crystal; space group; case; theory; remark; result
CH3OH* dissociation into CH3* and OH* on Br-precovered Mo(321) (6.3 Br/nm²); -; 1.11 nm² cell; harmonic transition-state theory on r²SCAN+rVV10//rev-vdW-DF2; "the same calculation in rev-vdW-DF2 missed its lab check on clean surfaces' barriers; a structure isn't fully relaxed; the layer rearranges into a higher form than its reference, and a lower one may exist; a lower path, on which other bonds change too, may exist; any barrier to entering the layer is left out"; decadic logarithm of the reactive sticking coefficient at 300 °C in the absence of blocking by the layer -1.0
α-cristobalite SiO2(101) with 4.9 single silanols per nm²; -; reaction O-H* + In(NMe2)3 → O-In(NMe2)2* + HNMe2 (first ligand exchange), 1.63 nm² cell; rev-vdW-DF2//r²SCAN+rVV10; not checked against measurements; ΔE_rxn (separated reactants → separated products, best site found) -1.84 eV
an O vacancy with added NH near the interface of amorphous HfO2 on amorphous InGa3Zn2O8; -; 0.7 Å into the amorphous InGa3Zn2O8 from interface 1; TASK; "one site in one model; a metastable level in HSE06; the passivant doesn't stay bonded at the defect; includes a wider rearrangement of the stack; the same calculation in HSE06 missed its lab check"; E(+5/+4) − EV, with EV of amorphous InGa3Zn2O8 1.67 eV
C-for-Si substitution in the near-interface region of SiO2 on polar-oriented 4H-SiC; -; 1.3 Å into the amorphous SiO2 from interface 2, the C face, (000-1), of 4H-SiC against SiO2, at a site bonded to 4 O, Fermi level at the VBM of 4H-SiC, against graphite and Si; HISS; "one site in one model; involves a charge that breaks a bond of the interface's own; not checked against measurements"; E_form(q = -1) 9.67 eV
dissociation of adsorbed Ni(CH2CHCH2)2 into adsorbed Ni(CH2CHCH2)(CH2CHCH) and adsorbed H on Ni-terminated δ-Ni2Si(100), axes ordered b < a < c, at a CH2CHCH2 precoverage of 2.9 nm⁻²; -; 1.05 nm² cell; RPBE//rev-vdW-DF2; the layer rearranges into a higher form than its reference, and a lower one may exist; saddle-point energy with respect to the gaseous reactant 2.38 eV
luzonite Ga0.75Al0.25As; P-43m; interstitial O atom, an ordered alloy; r²SCAN with HSE06 band edges; a lower state may be missing; "transition level (0/2-) above Ev 1.35 eV; transition level (0/2-) below Ec 0.32 eV"
free-standing 2H-WSe2 monolayer with Te replacing one Se atom and a neighbouring Se atom missing from the same plane; -; -; dielectric-dependent range-separated hybrid r²SCAN; such values missed their lab check; "acceptor level (0/-) above Ev 1.93 eV; acceptor level (0/-) below Ec 0.64 eV; vacuum-aligned ε(0/-1) -3.83 eV"
In-substituted ZnTe (F-43m, Zn-site dopant fraction 6.25%, dopant concentration 1.1×10²¹ cm⁻³); -; periodic array of neutral dopants, at the undoped r2SCAN+rVV10 lattice, no spin-orbit coupling; LAK on r²SCAN geometries; "not checked against measurements; its carriers are neither clearly free nor bound"; "valence-band shift ΔEv relative to the undoped crystal, aligned at the host cores 0.010 eV; retained spectral weight at the valence band maximum (VBM) 98 %; VBM weight on In 0.8 %; difference in valence band edge energy between spin channels (minority minus majority) 0.022 eV"
bare θ-TaN(0001), ending in Ta; -; "F atom (bonded to 3 Ta of the surface; one of 2 alike) of reacted MoF6 (split into F4Mo (on Ta) and 2 × F (on Ta)), coverage 1.12 per nm²"; RPBE ΔSCF on r²SCAN+rVV10 geometries; "its lab check passed, but had no case like this; the surface is metastable, as it has a lower form; other products may be lower"; F 1s binding energy (referenced to the Fermi level, calibrated to one measured line) 685.75 eV
SiMe3(NMe2) adsorbed on GaAs(110), with one OH on each top Ga and one H on each top As; -; coverage 0.74 per nm², intact; r²SCAN+rVV10; "not checked against measurements; the surface is metastable, as it has a lower form; at best metastable, as a reacted form is lower in r2SCAN+rVV10"; energy of adsorption, negative when adsorption is favorable -0.75 eV
Mo at the Σ3 (111)[1-10] symmetric tilt grain boundary (coherent twin) in fcc Ir; -; substituting for Ir, 5.21 solute atoms per nm²; PBEsol + spin-orbit coupling + Landauer transport; "the same calculation in r2SCAN missed its lab check on pure metals' clean boundaries; may not be converged"; "solute contribution to the specific grain boundary resistance 0.287 fΩ m²; specific resistance (resistance × area) 0.424 fΩ m²; mean electron reflection probability 43.5 %; Landauer conductance per unit cross-sectional area 1.026 ×10¹⁵ S/m²"
the reaction Si2H6* → SiH3SiH2* + H* on Si-terminated HfSi(210) (axes b < c < a); -; -; RPBE//rev-vdW-DF2; an adsorbate has partly split; forward activation barrier from the adsorbed reactant 0.50 eV
ordered Hf0.5Zr0.5O2; Pc; oxygen divacancy (V_O–V_O), on the O site with 2 Hf + 1 Zr neighbours at a mean 2.11 Å and the O site with 2 Hf + 2 Zr neighbours at a mean 2.19 Å, net spin 1 μB at charge +3 and 0 μB at charge +2, in a metastable form at charge +3; HISS; "one charge is never the lowest (negative U); the pair isn't bound at some charges; from an extrapolated curve; such barriers missed their lab check, and real ones can be far lower"; Eb,n (classical, CC diagram, q = +3 before capture) 0.45 eV
gaseous BH3(NMe3); -; name: trihydrido(trimethylamine)boron; binary-encounter-Bethe (BEB) theory on G0W0 levels//ωB97X-D3(BJ); not checked against measurements; "ionization rate constant Kiz for Maxwellian electrons at Te = 2 eV 2.8e-16 m³/s; ionization rate constant Kiz for Maxwellian electrons at Te = 3 eV 2.5e-15 m³/s; ionization rate constant Kiz for Maxwellian electrons at Te = 5 eV 1.8e-14 m³/s; ionization rate constant Kiz for Maxwellian electrons at Te = 10 eV 9.8e-14 m³/s"
amorphous In-Ga-Zn oxide (In:Ga:Zn = 3:1:1); -; "In atom (bonded to 5 O; 3.33 Å from the defect) at an O vacancy holding two H (charge 0; as two H on metals; the missing O was bonded to 2 In and 1 Ga; nearest metals In at 1.8 Å, Ga at 2.0 Å, In at 2.9 Å, Zn at 3.1 Å and In at 3.3 Å)"; LAK on r²SCAN geometries; "such values missed their lab check, which had only other elements; a learned potential made the glass; includes a lasting rearrangement of the glass"; QCC C_Q for In-115 -119 MHz
triclinic ordered GeSe0.75S0.25; P-1; Bi incorporated on the S sublattice, an ordered alloy; DFT-HSE06; "may be too deep; spin-orbit coupling matters here, and is left out; a less sure level; not checked against measurements"; "donor level (+/0) above Ev 0.21 eV; donor level (+/0) below Ec 1.26 eV"
a-ZrO2/a-Al2O3 stack; -; "O vacancy (charge 0; 1.8 Å into the amorphous ZrO2 from the interface; nearest its centre are Zr at 2.1 Å, Zr at 2.2 Å and O at 2.3 Å) in a stack"; PBEsol on HSE06 geometries; "atoms' shifts narrowly missed their lab check; one small model of the interface"; "defect-induced initial-state Zr 3d CLS of a single atom at 2.1 Å from the centre of the defect -0.27 eV; defect-induced initial-state Zr 3d CLS of a single atom at 2.2 Å from the centre of the defect -0.08 eV; defect-induced initial-state O 1s CLS of a single atom at 2.3 Å from the centre of the defect 0.22 eV; defect-induced initial-state O 1s CLS of a single atom at 2.4 Å from the centre of the defect 0.20 eV; defect-induced initial-state Zr 3d CLS of a single atom at 2.4 Å from the centre of the defect -0.13 eV; defect-induced O 1s core-level binding energy shift (initial-state approximation, single atom at 2.5 Å from the defect centre, lower-valued of 2 groups there) 0.16 eV"
amorphous InZnO_x (In/Zn = 1/1); -; "O atom (bonded to 3 In and 1 Zn; 2.47 Å from the defect) at an O vacancy (charge +2; the missing O was bonded to 4 In; nearest metals In at 2.3 Å, In at 2.5 Å, In at 2.7 Å, In at 2.8 Å and Zn at 3.1 Å)"; HSE06 on r²SCAN geometries; "such values missed their lab check; a learned potential made the glass; includes a lasting rearrangement of the glass"; C_Q (e²qQ/h) of ¹⁷O 2.82 MHz
reaction Co(acac)3* → Co(CH3C(O)CHC(CH2)O)(acac)2* + H* on Si-terminated CoSi2(111) precovered with 16.1 Si per nm²; -; 1.49 nm² cell, acac: acetylacetonate; r²SCAN+rVV10//rev-vdW-DF2; "the same calculation in rev-vdW-DF2 missed its lab check on clean surfaces' barriers; it binds differently on the clean surface"; transition-state destabilization relative to the clean surface, both energies referenced to the gas (positive = less stable) 0.40 eV
monoclinic HfO2; P21/c; Ca–W defect pair (Ca_Hf–W_Hf), in its lowest form at each charge; DD-r²SCAN; not checked against measurements; "double acceptor level (-/2-) above Ev 4.34 eV; pressure coefficient of the (-1/-2) charge transition level with respect to the valence band edge 28 meV/GPa; pressure derivative of the (-1/-2) level depth below the conduction-band minimum -21 meV/GPa"
one sulfur atom introduced into the amorphous TiN structure; -; in one cell, at the highest saddle of the easiest endless path, with nearby atoms Ti 2.22, Ti 2.25, Ti 2.32, Ti 2.39, Ti 2.47 Å away, without zero-point energy; DFT-r2SCAN; "not checked against measurements; an unconverged hop may be higher; for H in metallic glasses such barriers are mostly above the measured ones; a learned potential made the glass"; per-atom permeation barrier with respect to gaseous triplet S2 1.55 eV
hexagonal SiC; P63mc; interstitial He at the core of the basal 30° Shockley partial dislocation with Si core atoms, 4H polytype, Burgers vector 1/3⟨1-100⟩, line along ⟨11-20⟩, glide plane (0001), core structure: glide set, with its core atoms paired along the line, one defect per 12.3 Å of line; HSE06 on r²SCAN geometries; the same calculation in r2SCAN missed its lab check in Si; "Eb to the dislocation (Eb > 0 attractive), EF − E_VBM = 0.72 eV 0.61 eV; Eb to the dislocation (Eb > 0 attractive), EF − E_VBM = 2.96 eV 0.61 eV"
amorphous 3:2:1 indium-gallium-zinc oxide; -; "Zn atom (bonded to 4 O; 2.51 Å from the defect) at an O vacancy with one H 2.8 Å away (charge -1; as H on metal; the missing O was bonded to 4 In; the metals nearest to the vacant site are In at 1.7 Å, In at 2.0 Å, In at 2.2 Å, In at 2.4 Å and Ga at 3.4 Å)"; HSE06 on r²SCAN geometries; "such values missed their lab check; a learned potential made the glass; it may ionize in a larger cell; metals trap two of the electrons, and in HSE06 such forms are almost never as stable as charge +1"; C_Q(⁶⁷Zn) 31.8 MHz
orthorhombic ordered Mg0.5Zn0.5O; Pmc21; Be incorporated on the Zn sublattice, an ordered alloy; r²SCAN with HSE06 band edges + a polaron self-interaction correction; -; "ZPL position for electron capture by a center of charge +1 3.41 eV; relaxation energy for electron capture in charge state +1 1.28 eV; mean phonon energy ħω for electron capture at q = +1 46 meV; lower bound on the electron–phonon coupling strength (Huang–Rhys S) for electron capture at defect charge +1 27.8; classical electron capture barrier for charge state +1 0.89 eV; free-to-bound emission linewidth at 300 K (electron capture in charge state +1) 0.68 eV"